Simulation summary

Calculations on a 2-atom In cluster on α-cristobalite SiO2(101) with 2.4 OSiMe3 and 2.4 OH per nm² (unreacted with the surface) with r2SCAN+rVV10 (remark: this method missed its lab check; may include a change of the surface itself; an atom lies within the surface; the flat form isn't level) yield a flat-lying to heaped or upright conversion energy of 0.03 eV.
With r2SCAN+rVV10, we obtain for the reaction Se-Se + H2 → Se-H + H-Se of one molecule with one Se-Se bond in amorphous-phase As2Se3 (at one 2.36 Å bond picked as typical, with the attacked Se bonded to 1 Se and 1 As, and the leaving Se to 1 Se and 1 As at an angle of 97° to the bond, in the product) (remark: a learned potential made the glass) an interatomic distance between the attacked and leaving selenium atoms of 3.30 Å, an interatomic distance from the attacked Se center to the attacking H of the reacting molecule of 1.49 Å, a H(attacking)–H(transferred) distance of 4.42 Å and a separation between the departing selenium and the hydrogen being transferred of 1.49 Å.
With HSE06 ΔSCF on r2SCAN geometries, we obtain for the Ti_Hf-N_i associate in baddeleyite-type hafnia (charge -1, on the O site with 3 Hf at 2.04 to 2.14 Å, atom: N with 1 O at 1.46 Å, 1 Ti at 1.98 Å and 2 Hf at 2.17 to 2.22 Å, part of the defect) (remark: such values missed their lab check) a N 1s binding energy minus that of nitrogen substituting for oxygen in charge state -1 of 2.33 eV.
With r2SCAN+rVV10, we obtain for a single Hf adatom on the Au(111) surface (remark: this method missed its lab check on metal adatoms; the adatom is metastable, as it's lower once it enters or rearranges the surface) an adsorption energy relative to the free atom (negative = bound) of -5.037 eV.
With LAK on r2SCAN geometries, we obtain for an O atom (bonded to 3 In; 3.32 Å from the defect) at an O vacancy with one H 2.3 Å away (charge -1; as H on metal; the missing O was bonded to 1 In and 3 Zn; the metals nearest to the vacant site are In at 1.9 Å, Zn at 2.0 Å, Zn at 2.2 Å, Zn at 2.2 Å and In at 3.0 Å) in In-Zn-O in the amorphous phase (In:Zn at. ratio 1:1) (remark: such values missed their lab check; a learned potential made the glass; it may ionize in a larger cell; metals trap two of the electrons, and in HSE06 such forms are almost never as stable as charge +1) a ¹⁷O C_Q of 2.54 MHz.
With RPBE on r2SCAN+rVV10 geometries, we obtain for a shorted capacitor of wurtzite Ga0.67Sc0.33N (0001) between Rh-ended RhAl(001) electrodes (8 cation planes thick, ordered alloy with zigzag chains of the rarer cation, CsCl-type RhAl strained to fit the film, abrupt single-domain model) (remark: not checked against measurements) an out-of-plane electric field E_film (negative if opposed to the polarization P) of -2.6 MV/cm.
Calculations on the reaction B-O + CH3OH → B-OCH3 + H-O of one molecule with one B-O bond in borophosphosilicate glass (Si28B6P4O75, B:P:Si = 3:2:14) (at one 1.35 Å bond selected for low product energy, attacked B coordinated by 3 O, leaving O by 1 B and 1 Si, B–O–Si angle 155°) with r2SCAN+rVV10 (remark: barely checked against measurements; the glass is a bond-switching model; probably about 0.2 eV too low, to judge by coupled cluster on molecules; a higher saddle may lie on the way) yield an E(TS) − E(free molecule) − E(empty glass) of 0.78 eV and a transition-state energy above the molecule's lowest state beside the bond of 1.53 eV.
Calculations on the reaction Si-O + H2S → Si-SH + H-O of one molecule with one Si-O bond in amorphous Si2N2O (at one 1.61 Å bond picked as typical, with the attacked Si bonded to 1 O and 3 N, and the leaving O to 2 Si at an angle of 163° to the bond) with r2SCAN+rVV10 (remark: this method missed its lab check on reaction energies; a learned potential made the glass; other bonds change too) yield a net reaction energy E_rxn (reference: molecule in vacuum and empty glass matrix, negative values favorable) of 2.81 eV.